Q: What does DFT-r2SCAN give for a pair made of a vacant Co site and Re in an interstitial position (Va_Co–Re_i) in CoSi2 (cobalt disilicide) in Fm-3m (in a hole beside the vacant site) (remark: not checked against measurements)?
A: The formation energy referenced to Re substituting for Co is -0.15 eV, the ΔEf relative to the most stable Re site (Co-rich limit set by E_f = 0 for a native defect) is 1.04 eV, the ΔEf relative to the most stable Re site (Si-rich limit set by E_f = 0 for a native defect) is 0.02 eV and the formation energy above that of the most favorable Re site, for chemical potentials at the middle of their allowed range is 0.49 eV.